First-principles data

| formula | space group | system | theory | remark | result |
|---|---|---|---|---|---|
| Ge(100)-(2×1), with one OH and one H on each dimer, and every OH on the same side of the row | - | reaction O-H* + Ti(OiPr)4 → O-Ti(OiPr)3* + iPrOH (first ligand exchange), 1.28 nm² cell | RPBE//r2SCAN+rVV10 | r2SCAN+rVV10 missed its lab check on barriers; crowded by its periodic images | activation energy with respect to the adsorbed reactant 0.57 eV; apparent activation energy (TS relative to the separated reactants) 1.02 eV; reverse reaction barrier relative to the adsorbed product state 0.33 eV |
| Ruddlesden-Popper Sr5Ti4O13 | - | (001) film at -2% biaxial strain, space group Ccce, the ideal Ruddlesden-Popper cell's axes a ≤ b | PBEsol on r2SCAN+rVV10 geometries | not checked against measurements | mean Born dynamical charge of strontium in the a direction 2.47 e; mean Born charge of strontium in the b direction 2.47 e; mean Born effective charge Z*_cc of Sr 2.66 e; mean Born dynamical charge of titanium in the a direction 7.33 e; mean Born charge of titanium in the b direction 7.33 e; mean Born effective charge Z*_cc of Ti 6.11 e |
| Ni | Fm-3m | nitrogen in an interstitial position, ferromagnetic, most stable site, N next to 6 Ni | RPBE | - | q_Bader(N) -1.04 e; nitrogen atomic volume V from Bader partitioning 7.3 Å3; atomic magnetic moment of nitrogen 0.02 μ_B; total magnetic moment change ΔM with respect to the pristine host -2.7 μ_B |
| bixbyite In2O3 | Ia-3 | copper on the indium site, on the In site with 6 O neighbours at a mean 2.19 Å, net spin 2 μB at charge 0 and 1 μB at charge -1, in a metastable form at charge 0 | HSE06 | - | total mass-weighted distortion ΔQ (0/-1) 2.37 amu^½ Å; largest atomic displacement between the 0 and -1 charge states 0.26 angstrom |
| gas-phase dissociative ionization e⁻ + AlHEt2 → AlEt2 + H⁺ + 2 e⁻ | - | - | ωB97M-V//ωB97X-D3(BJ) | not checked against measurements | E_th (thermochemical, 0 K) 17.12 eV |
| bare Ru(0001) surface | - | reaction [C2H3O2]* + Hf(MeCp)2Me(OMe) → Me* + [C2H3O2]Hf(MeCp)2(OMe)* (Hf(MeCp)2Me(OMe) = methoxo(methyl)bis(methylcyclopentadienyl)hafnium) at a full inhibitor layer of acetic acid (bound by AcOH → C2H3O2* + ½ H2; 7.6 per nm²), less one molecule per cell,, 1.57 nm² cell, gas at 10 Pa | transition-state theory on r2SCAN+rVV10 | not checked against measurements; a higher saddle may lie on the way; an unconfirmed saddle; with estimated vibrations | log10 of the forward prefactor in s⁻¹ at 250 °C, with the adsorbed state as the initial state 10.5; log10 k_fwd (k_fwd in s⁻¹, adsorbed reactant) at 250 °C -9.3 |
| decomposition of surface-bound CH into carbon and H adatoms on Ir(111) | - | - | r2SCAN+rVV10//rev-vdW-DF2 | not checked against measurements | reaction energy E_rxn, non-interacting separate adsorbates 0.37 eV |
| β-Si3N4(0001) surface with OH and NH densities of 6.0 and 6.0 nm⁻², respectively | - | reaction O-H* + Ru(tmm)(CO)3 → O-Ru(CO)3(tmm·H)* (Ru(tmm)(CO)3 = tricarbonyl(trimethylenemethane)ruthenium), 1.50 nm² cell | r2SCAN+rVV10 | the slab has a lower form | q_Bader of the reacting O atom at the transition state -1.54 e; q_Bader of the reacting H atom at the transition state 0.28 e; q_Bader of the reacting Ru atom at the transition state 0.96 e; q_Bader of the reacting C atom at the transition state -0.24 e |
| anatase TiO2 supercell of 8 formula units with 2 Sc and 1 W substituting for Ti | - | lowest arrangement found, stress-free, space group Cm, the ideal anatase cell's axes a ≤ b, single domain at 0 K and fixed strain | r2SCAN+rVV10 with its own Born charges and ε∞ | this method missed its lab check; a very soft mode makes the permittivity uncertain along one axis; functionals disagree over twofold along one direction; functionals disagree on whether it's polar; the cell is polar, so this may be a frozen ferroelectric's response | ε_a(0) 271; static κ along the b axis 71.3; static permittivity ε_c 20.4 |
| YNi2Ge2 | I4/mmm | - | PBEsol + Boltzmann transport | the same calculation in r2SCAN missed its lab check | ρ_a(373 K), phonon-limited 37.2 μΩ·cm; phonon-limited electrical resistivity along c at 373 K 19.2 μΩ·cm; average electrical resistivity over crystal directions at 373 K, phonon scattering only 28.3 μΩ·cm |
| the gas-phase dissociative ionization e⁻ + RuCl2(OH) → RuCl2 + OH⁺ + 2 e⁻ | - | - | r2SCAN-D4//ωB97X-D3(BJ) | not checked against measurements; a ground state's spin is unsure | E_th (thermochemical, 0 K) 15.76 eV |
| amorphous In-Ga-Zn oxide (In:Ga:Zn = 3:1:2) | - | O atom (bonded to 1 In, 1 Ga and 1 Zn; 2.87 Å from the defect) at an O vacancy (charge +2; the missing O was bonded to 1 In and 3 Zn; nearest metals Zn at 2.2 Å, In at 2.3 Å, Zn at 2.5 Å, Zn at 2.5 Å and Zn at 3.4 Å) | LAK on r2SCAN geometries | such values missed their lab check; a learned potential made the glass | C_Q(¹⁷O) 5.21 MHz |
| a free-standing (001) film of 6 cation layers cut from monoclinic (P21/c) HfO2 | - | with 1 NH3 taken up on each face per 26 Å² cell | PBEsol on r2SCAN+rVV10 geometries | not checked against measurements; sensitive to the arrangement of H | vacuum-level difference ΔE_vac between the two sides (absolute value) 0.15 eV |
| Mo | Im-3m | phosphorus at a substitutional site | LAK + defect scattering theory | - | Δρ_0/c in the dilute limit 7.89 μΩ cm per at.% |
| HfZrO4 | Pc | nitrogen on the oxygen site, polar orthorhombic phase, Hf and Zr in alternate (001) planes, charge -1, on the O site with 2 Hf at 2.12 to 2.24 Å and 2 Zr at 2.15 to 2.26 Å, atom: Hf with 6 O at 2.05 to 2.25 Å and 1 N at 2.09 Å, 2.1 Å from the defect | HSE06 ΔSCF on r2SCAN geometries | such values missed their lab check, which had only other elements; the frozen core may make Hf's shifts 10 to 20% too large | Hf 4f XPS chemical shift relative to the defect-free host -0.58 eV |
| interstitial F at the (011) twin boundary in C54 TiSi2 | - | most stable interstitial site, one solute atom per 1.13 nm², with a the shortest axis and c the longest | r2SCAN | not checked against measurements | segregation energy referenced to an interstitial site in bulk TiSi2 (negative values favor segregation) -1.11 eV |